Q: What does HSE06 on r2SCAN geometries give for an In atom (bonded to 6 O; to 5 O without the defect; 2.74 Å from the defect) at interstitial H (charge +1; as a hydroxyl; nearest metals In at 2.7 Å, Zn at 2.8 Å, In at 2.8 Å, In at 3.1 Å and In at 3.1 Å) in a-InGaZnO₄ model prepared by cooling at 270 K/ps (remark: such values missed their lab check, which had only other elements; a learned potential made the glass; includes a lasting rearrangement of the glass)?
A: The C_Q (e²qQ/h) of ¹¹⁵In is 258 MHz.

Q: What does LAK on r2SCAN geometries give for an In atom (bonded to 5 O; 3.27 Å from the defect) at an O vacancy holding one H (charge +1; as H on metal; the missing O was bonded to 1 In, 1 Ga and 1 Zn; nearest metals Ga at 2.0 Å, Zn at 2.0 Å, In at 2.2 Å, In at 3.2 Å and In at 3.3 Å) in non-crystalline In–Ga–Zn oxide with [In]:[Ga]:[Zn] = 4:2:3 (remark: such values missed their lab check, which had only other elements; a learned potential made the glass; includes a lasting rearrangement of the glass)?
A: The C_Q (e²qQ/h) of ¹¹⁵In is -204 MHz.

Task: estimate the LAK on r2SCAN geometries result for an In atom (neighbours O at 2.09, 2.13, 2.15, 2.23 and 2.27 Å; H at 1.98 Å; nearest metal In at 3.12 Å; 1.98 Å from the defect) at interstitial H (charge -1; as H on metal; nearest metals In at 2.0 Å, In at 2.0 Å, In at 2.5 Å, In at 3.0 Å and Zn at 3.1 Å) in amorphous In-Ga-Zn oxide (In:Ga:Zn = 10:1:1) (remark: such values missed their lab check, which had only other elements; a learned potential made the glass; usually not the lowest form at this charge).
Answer: C_Q (e²qQ/h) of ¹¹⁵In 193 MHz and asymmetry parameter η of the electric field gradient tensor 0.38